interstitial O atom in the vicinity of the a-HfO₂/a-In₂O₃ interface (0.3 Å into the amorphous HfO2 from interface 2, bonded to 1 Hf + 2 O at charge +2, bonded to 3 Hf at charge -2) was studied in r2SCAN (remark: one site in one model; one charge is only metastable; not converged with the cell's size; its depth differs with its charge; the same calculation in HSE06 missed its lab check), where its transition level above valence band of amorphous In2O3 (0/-1) equals 1.25 eV.